First-principles data

With HSE, we obtain for neutral Al_In (site 1 of 2) in monoclinic Al3 Ga1 In2 P6 in No. 5 (36-atom cell, from the pure elements) (remark: doubtful: it includes the strain energy of another functional's geometry) a defect formation energy of -0.83 eV.
With HSEsol, we obtain for the (10-11) surface of KNbO3 in R-3 (9.1 Å film) a valence band maximum below the vacuum level of 6.97 eV.
Calculations on Rb2LiCdF6 in Fm-3m with GGA-PBEsol yield a formation energy of -2.36 eV/atom.
With HSE, we obtain for O_N (site 1 of 6) in trigonal Al1 In1 N6 Sc4 in No. 156 (1 in 24) (remark: doubtful: the k-mesh, or the interpolation on it, may be too coarse) a theoretical largest spacing between adjacent energy levels near the Fermi level of 1.540 eV.
Calculations on the monoclinic Cu1 O3 V1(010) surface in No. 8 (11.0 Å film) with vdW-DF2 yield an electron affinity of 5.23 eV.
Calculations on the orthorhombic Al1 Ga2 Mn3(100) surface in No. 65 (3.8 Å film) with PBEsol+DMFT yield a max. long-lived d moment (PM state) of 3.601 Bohr magnetons and a largest instantaneous d-shell magnetic moment of 3.720 Bohr magnetons.
With GGA-PBEsol, we obtain for neutral N_i in tetragonal Ag3 Ba2 Mg1 Sn4 in No. 115 (30-atom cell, from the pure elements) a defect formation energy of 0.82 eV.
Calculations on tetragonal Fe2 Ge1 Mn1 N1 in No. 140 with MACE-MPA-0 (machine-learned potential) (remark: not the ground state) yield a VRH shear modulus G of 51.86 GPa, a Young's modulus (Voigt–Reuss–Hill average) of 135.7 GPa, a c11 of 235.0 GPa, a c12 of 57.77 GPa, a c13 of 76.10 GPa and a c33 of 178.1 GPa.
Calculations on Ta_Zr in tetragonal Ca1 Cu2 Zr1 in No. 123 (1 in 8) with HSE yield an electronic density of states near the Fermi level (within about 0.4 eV) of 0.655 states/eV per atom.
Calculations on a neutral He interstitial in Sr4Au5Ge3 in Cm (36-atom cell) with GGA-PBEsol (remark: doubtful: the average over energy may be far from the value at the Fermi level itself, and can even change the other way) yield an electronic density of states near the Fermi level (within about 0.4 eV) of 0.346 states/eV per atom.
Calculations on the rhombohedral Ag1 B1 Pd1 Pt1(11-20) surface in No. 160 (4.6 Å film) with BLYP yield an electronic density of states near the Fermi level (within about 0.2 eV) of 0.413 states/eV per atom.
With rSCAN, we obtain for RbCdSbBr3Cl3 in P1 (remark: doubtful: it includes the strain energy of another functional's geometry) a formation energy of -1.30 eV/atom.
With N12, we obtain for neutral V_La (17-fold site) in orthorhombic La5 O1 Si3 in No. 69 (36-atom cell) an electronic density of states near the Fermi level (within about 0.4 eV) of 0.781 states/eV per atom.
Calculations on As_Mo in trigonal Mo1 P1 in No. 156 (1 in 18) with r²SCAN yield an a of 3.258 Å, a cell length c of 3.186 Å, a mean dopant-site bond length (CN = 6) of 2.564 Å and a per-atom volume change ΔV/V0 of 1.577 %.
With r²SCAN, we obtain for tetragonal Fe1 Mg4 Rh5 in No. 123 an a of 3.065 Å, a cell length c of 15.39 Å, a volumetric mass density of 7.669 g cm⁻³, an average nearest-neighbor distance ⟨dNN⟩ of 2.640 Å and a shortest nearest-neighbor distance of 2.590 Å.
Calculations on hexagonal Ba1 Se3 Ta1 in No. 194 with HSE yield an electronic density of states near the Fermi level (within about 0.4 eV) of 0.226 states/eV per atom.